1. 4H-SiC [P6$_3$mc, No. 186], Cl–vacancy complex (Cl$_{\mathrm{C}}$–V$_{\mathrm{Si}}$), 4H polytype, charge +2, spin 3/2, on the hexagonal site of Si and the quasi-cubic site of C, about Cs symmetry, nucleus: C with 4 Si at 1.88 to 1.89 Å, 2.91 Å from the atom with the most spin, mean of 4 alike: PBEsol on HSE06 geometries (remark: a state with opposed spins is lower; the ground state is unsure) isotropic ¹³C hyperfine coupling constant 5.26 MHz, ¹³C anisotropic hyperfine parameter b (A∥ = a + 2b) 1.88 MHz, spin-up minus spin-down electron count in the atom's Voronoi cell 0.052 electrons